[DFT (PBEsol)] LiPVO4F [P-1, No. 2]: density of states within about 0.4 eV of the Fermi level = 0.391 states/eV per atom, spin polarisation near the Fermi level = 100 %
[hybrid DFT (HSE06)] YPt3P (yttrium platinum phosphide) [Pm, No. 6], phosphorus-site sulfur, 1/6 substitution: density of states within about 0.4 eV of the Fermi level = 0.376 states/eV per atom
[DFT (r2SCAN)] intermetallic Fe8Ga [I4/mmm, No. 139]: density of states within about 0.4 eV of the Fermi level = 0.641 states/eV per atom, spin polarisation near the Fermi level = -45.93 %, largest spin moment on one atom = 2.755 μB
[DFT (r2SCAN)] alpha-TiCr2, chromium-site calcium, 1/16 substitution: density of states within about 0.4 eV of the Fermi level = 0.902 states/eV per atom
[hybrid DFT (HSE06)] intermetallic RhPd2In4 [I4/mmm, No. 139], neutral palladium vacancy, 28-site supercell: density of states within about 0.4 eV of the Fermi level = 0.384 states/eV per atom
[DFT (PBEsol)] Ti2CoNiSi2 (titanium cobalt nickel silicide) [Pmc21, No. 26], neutral nickel antisite on the titanium site (next to 4 Co, 2 Ni and 5 Si), 24-site supercell (remark: doubtful: the average over energy may be far from the value at the Fermi level itself, and can even change the other way): density of states within about 0.4 eV of the Fermi level = 0.767 states/eV per atom
[DFT (r2SCAN)] Au4Ag [I4/mmm]: density of states within about 0.4 eV of the Fermi level = 0.245 states/eV per atom
[r2SCAN+rVV10] TaNb2MoS8 [P1], Sb substituting for Nb (site 2 of 2), 1 in 4: density of states within about 0.4 eV of the Fermi level = 0.449 states/eV per atom
[hybrid DFT (HSE06)] Ti4SnSiN2 [P-6m2, No. 187], nitrogen-site phosphorus, 1/8 substitution: density of states within about 0.4 eV of the Fermi level = 0.463 states/eV per atom
[r2SCAN+SOC] Ta5MoN6 [P31m], neutral H interstitial, 36-atom cell: density of states within about 0.4 eV of the Fermi level = 0.330 states/eV per atom
[mBEEF] intermetallic Mg6LaSc [P4/mmm, No. 123]: density of states within about 0.4 eV of the Fermi level = 0.512 states/eV per atom
[r2SCAN+D3(BJ)-ATM] CaTi2O4 [Cmcm], Bi substituting for Ca, 1 in 6: density of states within about 0.4 eV of the Fermi level = 0.430 states/eV per atom
[DFT (PBEsol)] intermetallic BaCu2In [R-3m, No. 166], neutral copper vacancy, 32-site supercell: density of states within about 0.4 eV of the Fermi level = 0.568 states/eV per atom
[hybrid DFT (HSE06)] SrNb5O8 [P4/m], Ta substituting for Nb (4-fold site), 1 in 10: density of states within about 0.4 eV of the Fermi level = 0.124 states/eV per atom
[rVV10] Zr2Ti2Se5Te3 [P1, No. 1], neutral zirconium vacancy (next to 4 Se and 2 Te), 36-site supercell: density of states within about 0.4 eV of the Fermi level = 0.362 states/eV per atom
[AM05] MoNi3 [P63/mmc], W substituting for Mo, 1 in 6: density of states within about 0.4 eV of the Fermi level = 1.066 states/eV per atom